harmonic transition-state theory on optB88-vdW//rev-vdW-DF2 run on IrCl(CO)₃* → Ir(CO)₃* + Cl* on Ir(111) precovered with 5.8 CH₃/nm², 1.03 nm² cell (remark: the same calculation in rev-vdW-DF2 missed its lab check on clean surfaces' barriers; an adsorbed state may be short-lived; no saddle, as the path falls straight to the products; may be too fast, as any rise to the separated fragments isn't counted) finished: log10(k_1/s⁻¹), forward step, T = 200 °C = 11.5, log10(k_1/s⁻¹), forward step, T = 300 °C = 11.7, log10(k_1/s⁻¹), forward step, T = 400 °C = 11.9
harmonic transition-state theory on r2SCAN+rVV10//rev-vdW-DF2 run on surface reaction HCOOH* → COOH* + H* on the (111) face of rhodium at an initial methylcyclopentadienyl (MeCp) coverage of 1.9 nm⁻², 1.57 nm² cell (remark: the same calculation in rev-vdW-DF2 missed its lab check on clean surfaces' barriers; the slab's lower magnetic state isn't used) finished: log10(k_1/s⁻¹), forward step, T = 200 °C = 9.8, log10(k_1/s⁻¹), forward step, T = 300 °C = 10.3, log10(k_1/s⁻¹), forward step, T = 400 °C = 10.7, log10(k_rev/s⁻¹) at 300 °C, per site at unit coverages = 1.6
harmonic transition-state theory on r2SCAN+rVV10//rev-vdW-DF2 run on Si₂H₆* → 2 SiH₃* on Cp-precovered Mo(110) (2.3 Cp/nm²), 1.75 nm² cell (remark: the same calculation in rev-vdW-DF2 missed its lab check on clean surfaces' barriers; an adsorbed state may be short-lived; it may split as it lands; the path may rise further; only an estimate, as no saddle converged) finished: log10(k_1/s⁻¹), forward step, T = 200 °C = 13.0, log10(k_1/s⁻¹), forward step, T = 300 °C = 12.8, log10(k_1/s⁻¹), forward step, T = 400 °C = 12.7
harmonic transition-state theory on rev-vdW-DF2 run on the reaction CH* → C* + H* on Al/Ru-terminated RuAl(110) (remark: this method missed its lab check on barriers) finished: log10(k_1/s⁻¹), forward step, T = 200 °C = 4.3, log10(k_1/s⁻¹), forward step, T = 300 °C = 5.9, log10(k_1/s⁻¹), forward step, T = 400 °C = 7.0, log10(k_rev/s⁻¹) at 300 °C, per site at unit coverages = 4.8
harmonic transition-state theory on RPBE//rev-vdW-DF2 run on process Hf(NH₂)F(a) → Hf(HF)(NH)(a) at the Hf/N-terminated HfN(100) surface (remark: the path's real top is probably higher; probably too high; only an estimate, as no saddle converged; a reactant or product has no intact minimum) finished: log10(k_1/s⁻¹), forward step, T = 200 °C = -12.7, log10(k_1/s⁻¹), forward step, T = 300 °C = -7.8, log10(k_1/s⁻¹), forward step, T = 400 °C = -4.4
harmonic transition-state theory on RPBE//rev-vdW-DF2 run on reaction Ru(chd)(CO)3* → Ru(chd)(CO)2* + CO* on Ru(10-11), chd: 1,3-cyclohexadiene (remark: no saddle, as the path falls straight to the products) finished: log10(k_1/s⁻¹), forward step, T = 200 °C = 12.8, log10(k_1/s⁻¹), forward step, T = 300 °C = 12.8, log10(k_1/s⁻¹), forward step, T = 400 °C = 12.8, log10(k_rev/s⁻¹) at 300 °C, per site at unit coverages = 5.6, log10 of the reaction probability per incident gas molecule at 300 °C = 0.0
harmonic transition-state theory on optB88-vdW//rev-vdW-DF2 run on reaction Co(tmeda)Cl2* → Co(CH3N(CH3)CH2CHN(CH3)CH3)Cl2* + H* on Si-terminated CoSi2(111), tmeda: tetramethylethylenediamine (remark: the same calculation in rev-vdW-DF2 missed its lab check on barriers; the barrier may be far too high, as the path may not begin at the reactant's lowest pose; only an estimate, as no saddle converged) finished: log10(k_1/s⁻¹), forward step, T = 200 °C = 4.1, log10(k_1/s⁻¹), forward step, T = 300 °C = 5.6, log10(k_1/s⁻¹), forward step, T = 400 °C = 6.7, log10 of the reaction probability per incident gas molecule at 300 °C = 0.0
harmonic transition-state theory on rev-vdW-DF2 run on the reaction SiH3N(C(CH3)(NCH3))(CH3)* → Me-amd* + SiH3* on Ni/Si-terminated NiSi(010) (axes b < a < c), Me-amd: N,N'-dimethylacetamidinate (remark: this method missed its lab check on barriers; it probably has a faster way to split) finished: log10(k_1/s⁻¹), forward step, T = 200 °C = 8.7, log10(k_1/s⁻¹), forward step, T = 300 °C = 9.4, log10(k_1/s⁻¹), forward step, T = 400 °C = 9.9, log10 of the reaction probability per incident gas molecule at 300 °C = 0.0
harmonic transition-state theory on RPBE//rev-vdW-DF2 run on cleavage of PH₃* into PH₂* and H* on the Al/Cu-terminated (101) surface of θ-phase CuAl₂ finished: log10(k_1/s⁻¹), forward step, T = 200 °C = 5.2, log10(k_1/s⁻¹), forward step, T = 300 °C = 6.5, log10(k_1/s⁻¹), forward step, T = 400 °C = 7.4, log10(k_rev/s⁻¹) at 300 °C, per site at unit coverages = 3.3, log10 of the reaction probability per incident gas molecule at 300 °C = -7.9
harmonic transition-state theory on r2SCAN+rVV10//rev-vdW-DF2 run on elementary step CH₃C(C)CH₃* → CH₃C(C)CH₂* + H* on D0₂₃-type ZrAl₃(110) with Al termination (remark: the same calculation in rev-vdW-DF2 missed its lab check on barriers) finished: log10(k_1/s⁻¹), forward step, T = 200 °C = -0.6, log10(k_1/s⁻¹), forward step, T = 300 °C = 1.7, log10(k_1/s⁻¹), forward step, T = 400 °C = 3.4, log10(k_rev/s⁻¹) at 300 °C, per site at unit coverages = 3.2
harmonic transition-state theory on optB88-vdW//rev-vdW-DF2 run on reaction Ni(CH2CHCH2)(Cp)* → Ni(cyclo[CCHCHCHCH])(CH2CHCH2)* + H* on Al-terminated Ni2Al3(10-11) (remark: the same calculation in rev-vdW-DF2 missed its lab check on barriers; the path may rise further; only an estimate, as no saddle converged) finished: log10(k_1/s⁻¹), forward step, T = 200 °C = 12.1, log10(k_1/s⁻¹), forward step, T = 300 °C = 12.2, log10(k_1/s⁻¹), forward step, T = 400 °C = 12.2, log10 of the reaction probability per incident gas molecule at 300 °C = 0.0